First-principles data

Task: estimate the LAK on r2SCAN geometries result for an O atom (bonded to 3 In and 1 Zn at 1.92 to 2.28 Å) in amorphous multicomponent oxide with In, Ga and Zn cations in a mole ratio of 10:1:1 (pristine structure from quench run 1) (remark: such values missed their lab check; a learned potential made the glass).
Answer: ¹⁷O NMR quadrupolar coupling parameter C_Q -2.52 MHz

Q: What does rev-vdW-DF2 give for TiF4 [Pnma] (remark: has imaginary modes)?
A: The closest F–F separation is 2.570 Å and the d_min(F-Ti) is 1.745 Å.

Q: What does DLPNO-CCSD(T)/CBS//B3LYP-D4 plus ωB97M-V/SMD solvation give for CH₃COOH + Si(OH)₃(NH₂) → Si(OH)₃(OC(O)(CH₃)) + NH₃ in water (non-ionized species at 1 mol·L⁻¹ in pure water, solvent not modeled explicitly) (remark: checked against only a few measurements)?
A: The reaction free energy at 25 °C is -22.3 kJ mol⁻¹.

Experimentally, Ir (fcc, Fm-3m) has a work function of 5.3 eV (polycrystal).
Task: estimate the RPBE on rescaled PBEsol geometries result for the (221) facet of Ir [#225] (stepped surface with (111) terraces, unreconstructed) (remark: not checked against measurements).
Answer: workfunction 5.0 eV

Task: estimate the HSE06-D3(BJ)//r2SCAN+rVV10 result for the reaction O-H* + Zr(NEtMe)4 → O-Zr(NEtMe)3* + HNEtMe (first ligand exchange) on hydroxylated α-Al₂O₃(0001) with 15.3 bridging OH/nm² (surface supercell of 1.37 nm²) (remark: r2SCAN+rVV10 missed its lab check on barriers).
Answer: activation barrier relative to the adsorbed state 0.46 eV, ΔE‡ measured from the infinitely separated reactants -1.04 eV and barrier for the back reaction of the adsorbed products 0.01 eV

Task: estimate the PBEsol on r2SCAN geometries result for Ti on Zr's site (3.0 Å into the monoclinic ZrO2(010) from the electrode's outer plane; nearest its centre are Ti at 0.0 Å, O at 1.9 Å and O at 1.9 Å) in a stack of monoclinic ZrO₂(010) slab contacted on both sides by TiN(001), with a surplus of 5.5 O atoms nm⁻² (remark: atoms' shifts narrowly missed their lab check; one small model of the interface).
Answer: initial-state contribution to the defect-induced Ti 2p binding-energy shift ΔE_B of an individual atom 3.6 Å from the defect center (algebraically lower of 2 distinct shifts at that distance) -0.17 eV and defect-induced Ti 2p core-level binding energy shift (initial-state approximation, single atom at 3.6 Å from the defect centre, higher-valued of 2 groups there) -0.05 eV

Task: estimate the DD-RSH-CAM result for Sr on B's site in h-BN [P63/mmc] (remark: this method missed its lab check).
Answer: (+/0) defect level above the top of the valence band 2.00 eV, (+/0) defect level below the bottom of the conduction band 4.73 eV, (0/−) defect level above the top of the valence band 2.96 eV and (0/−) defect level below the bottom of the conduction band 3.77 eV

Q: What does r2SCAN+rVV10 on rescaled rev-vdW-DF2 geometries give for one antimony atom incorporated on the silicon sublattice of CoSi at 3.0 Å below the Co/Si-terminated (100) face (remark: the same calculation in rev-vdW-DF2 missed its lab check on pure metals; the slab may have a lower magnetic state)?
A: The segregation energy relative to the equivalent site 4.4 Å below the surface (negative if this site is favored) is -0.18 eV.